Simulation summary

## Al2O10Rb2Si3 in Fdd2, no. 43, at 300 K
r2SCAN results
frequency at 50% cumulative lattice thermal conductivity: 221 1/cm
frequency at 90% cumulative lattice thermal conductivity: 565 1/cm

## Cu2Se5Sr2Zr in C2/m, no. 12, at 300 K
r2SCAN results
frequency at 50% cumulative lattice thermal conductivity: 43 1/cm
frequency at 90% cumulative lattice thermal conductivity: 106 1/cm